formula	space group	system	method	result	measured
Mn2SnS4	Cmmm	transition: Néel	r2SCAN linear response	Weiss temperature from linear-response exchange parameters -335 K; width of the magnon spectrum calculated by linear response 29 meV; linear-response magnon speed 12.8 km s⁻¹	-
SrCoI4	I41/a	transition: Néel	r2SCAN linear response	Weiss temperature from linear-response exchange parameters -26 K	-
SrCaCo2N2	Pmmm	transition: Néel	r2SCAN linear response	Weiss temperature from linear-response exchange parameters -797 K; width of the magnon spectrum calculated by linear response 585 meV; linear-response magnon speed 295.3 km s⁻¹	-
Fe3O2F5	C2	transition: Néel	r2SCAN linear response	Weiss temperature from linear-response exchange parameters -1046 K; width of the magnon spectrum calculated by linear response 127 meV; linear-response magnon speed 31.6 km s⁻¹	-
KMn3AsSe2	Immm	transition: Néel	r2SCAN linear response	Weiss temperature from linear-response exchange parameters -2371 K; width of the magnon spectrum calculated by linear response 149 meV; linear-response magnon speed 42.1 km s⁻¹	-
layered LiCrO2	-	-	r2SCAN linear response	Weiss temperature from linear-response exchange parameters -393 K	Curie-Weiss temperature -570 K (α-NaFeO2 type)
CsNiF4	Pmma	-	r2SCAN linear response	Weiss temperature from linear-response exchange parameters -92 K	-
Rb3V2Cl7	Cmmm	transition: Néel	r2SCAN linear response	Weiss temperature from linear-response exchange parameters -503 K	-
Ag3CoF6	P21/c	transition: Néel	PBE+U linear response	Weiss temperature from linear-response exchange parameters -30 K	-
LiFeAs	Pnma	transition: Néel	PBE linear response	Weiss temperature from linear-response exchange parameters -373 K	-
Mn4SiTe2	P4/nmm	transition: Néel	r2SCAN linear response	Weiss temperature from linear-response exchange parameters -2453 K	-
Ni2TeSe	P-6m2	-	r2SCAN linear response	Weiss temperature from linear-response exchange parameters -461 K	-
K2NiMnCl6	P4/m	transition: Néel	PBE+U linear response	Weiss temperature from linear-response exchange parameters -155 K; width of the magnon spectrum calculated by linear response 79 meV; linear-response magnon speed 9.3 km s⁻¹	-
CaFe2S4	P21/c	transition: Néel	r2SCAN linear response	Weiss temperature from linear-response exchange parameters -1783 K; width of the magnon spectrum calculated by linear response 218 meV; linear-response magnon speed 74.1 km s⁻¹	-
L10 NiPd	P4/mmm	transition: Curie	PBE linear response	Weiss temperature from linear-response exchange parameters 412 K; width of the magnon spectrum calculated by linear response 953 meV; linear-response spin-wave stiffness constant 849 meV Å²	-
RbIrF5	P4/mmm	-	r2SCAN linear response	Weiss temperature from linear-response exchange parameters -12 K	-